First-principles data

[LDA + Landauer transport] Co at the [1-10]-tilt Σ11 (113) symmetric grain boundary in fcc Cu, substituting for Cu, 4.72 solute atoms per nm² (remark: the same calculation in r2SCAN missed its lab check on pure metals' clean boundaries; the solute hardly binds there; the solute's site lies off the boundary plane; the functionals differ widely on the added resistance; what a magnetic solute adds depends strongly on the functional; may not be converged): spin-up specific resistance = 0.250 fΩ m², spin-resolved specific resistance (spin down) = 1.38 fΩ m²